First-principles data

An In atom (neighbours O at 2.10, 2.14, 2.19 and 2.37 Å; nearest metal In at 3.06 Å; 2.04 Å from the defect) with the most spin in its sphere at an O vacancy (charge +1; the missing O was bonded to 3 In; nearest metals In at 2.0 Å, In at 2.3 Å, In at 2.4 Å, Ga at 3.3 Å and Ga at 3.7 Å) in amorphous InGaZnO₄ with a low mass density of 4.75 g cm⁻³ was studied in HSE06 on r2SCAN geometries (remark: not checked against measurements; a learned potential made the glass; this method's Ga and In couplings were 30 to 70% too small in two measured radicals; the isotropic part lacks core polarization; this form is never the stable one in HSE06), where its ¹¹⁵In hyperfine tensor average (Axx + Ayy + Azz)/3 equals 4124 MHz, its weakest principal hyperfine coupling to the indium-115 nucleus equals 4056 MHz, its ¹¹⁵In HFCC (intermediate-magnitude principal component) equals 4063 MHz and its A_max(¹¹⁵In) (hyperfine principal value of largest magnitude) equals 4253 MHz.